Calculated properties

1. GaAlNAs [P3m1], (11-20) surface, 8.8 Å film: DFT-LDA calculated direct band gap 0.496 eV
2. orthorhombic rhenium cobalt phosphide (ReCoP) [Pnma], (010) surface plane, 5.6 Å film: SevenNet-l3i5 (machine-learned potential) surface energy 1.75 J m-2